Computed values

Formula	Case	Method	Remark	Result
low-cristobalite SiO2 (101) facet terminated by single silanols at 4.9/nm²	C atom (in a molecule with no bond to the surface; bonded to 2 H, O and C; one of 4 alike) of intact adsorbed Si(OEt)4, θ = 0.61 nm⁻²	r2SCAN on r2SCAN+rVV10 geometries	-	atoms-in-molecules (AIM) charge on C in the ground state 0.51 e; Bader charge on C in the core-hole state, including the charge of the hole -0.59 e; ΔN_Bader of the adsorbate (core-hole state minus ground state, overestimates charge transfer) 0.04; peak-to-peak variation of the initial-state carbon 1s shift among like atoms 0.32 eV
Al(CH3)2F* dissociation to Al(CH3)F* + CH3* on Al3Ta(110)-Al	-	r2SCAN+rVV10//rev-vdW-DF2	this method puts whole depositions too far uphill	reaction energy for separately adsorbed reactants and products 0.40 eV
defect pyrochlore NaTaO3	stress-free, space group Fd-3m	r2SCAN+rVV10	not checked against measurements; the defect-pyrochlore cell's phonons weren't tested	smallest unit-cell parameter 10.378 Å; middle lattice parameter 10.378 Å; largest lattice constant 10.378 Å; formula-unit volume 69.87 Å3; largest deviation of an atom from its ideal position 0.05 Å
the gas-phase dissociation YCl3(NHMe2)⁺ (in loosely held pieces) → YCl2(NHMe2)⁺ + Cl	-	ωB97M-V//ωB97X-D3(BJ)	not checked against measurements	dissociation energy (T = 0 K) 1.84 eV
(-111) facet of monoclinic HfO2 hydroxylated to 2.3 terminal and 2.3 bridging OH sites per nm²	band of the skeletal bend at Hf bonded to five O (mixed with the Hf-O stretch of O bonded to two Hf; skeletal bend at Hf bonded to seven O; the higher in wavenumber of 2 such; one mode per cell) at the reacting site after the step O-H* + Hf(OMe)4 → O-Hf(OMe)3* + MeOH, supercell cross-section 1.3 nm²	r2SCAN+rVV10	the product may have lower forms	contribution of the assigned motion to the band 35 %
gas-phase dissociative ionization e⁻ + AlHMeCl → AlHMe + Cl⁺ + 2 e⁻	-	B2GP-PLYP-D3(BJ)//ωB97X-D3(BJ)	not checked against measurements	thermochemical reaction threshold ΔE(0 K) 18.05 eV
gaseous RhCp(py)	name: (cyclopentadienyl)(pyridine)rhodium	ωB97M-V//ωB97X-D3(BJ)	-	carbon 2p content of the orbital vacated by vertical electron removal 60 %; rhodium 4d content of the orbital vacated by vertical electron removal 24 %; nitrogen 2p content of the orbital vacated by vertical electron removal 11 %; rms radius of the hole orbital for vertical ionization 2.2 Å
SiF2(ads) → SiF(ads) + F(ads) on the W(110) surface	-	r2SCAN+rVV10//rev-vdW-DF2	not checked against measurements	reaction energy for separately adsorbed reactants and products -0.48 eV
hexagonal gallium mononitride	Ge_Ga-V_Ga complex, charge 0, spin 1, about C1 symmetry, nucleus: Ga with 4 N at 1.92 to 1.95 Å, 1.92 Å from the atom with the most spin, the lower in isotropic coupling's size of 2 such	r2SCAN on HSE06 geometries	-	CQ(⁶⁹Ga) 11.0 MHz; net spin within the atom's Voronoi cell -0.007 electrons
α-AlF3(01-12) with an added AlF3 monomer	ligand transfer F* + TiCl4 → Cl* + TiFCl3, which hands Cl to the added Al atom (originally bonded to 5 F), 1.92 nm^2 surface supercell	r2SCAN+rVV10	-	Bader charge on the reacting Al atom in the transition state 2.62 e; Bader charge on the reacting F atom in the transition state -0.71 e; Bader charge on the reacting Ti atom in the transition state 2.12 e; Bader charge on the reacting Cl atom in the transition state -0.77 e
isolated neutral He–Si atom pair	lowest state found, referenced to the free atoms	scalar-relativistic ωB97M-V	not checked against measurements	energy relative to the separated atoms at R = 0.6 Å 66.53 eV; energy relative to the separated atoms at R = 0.7 Å 39.56 eV; energy relative to the separated atoms at R = 0.8 Å 23.72 eV; energy relative to the separated atoms at R = 0.9 Å 14.40 eV; energy relative to the separated atoms at R = 1 Å 8.889 eV; energy relative to the separated atoms at R = 1.1 Å 5.614 eV
gaseous MoCl4(OH)	-	PBE0-D3(BJ)	-	molecular dipole 1.31 D; HOMO energy level -7.65 eV; theoretical ε_LUMO − ε_HOMO 2.53 eV; zero-point vibrational energy 50.9 kJ mol⁻¹; entropy at 298 K and standard pressure 414 J/(mol K); harmonic frequency of the mode with the highest IR intensity 710 cm-1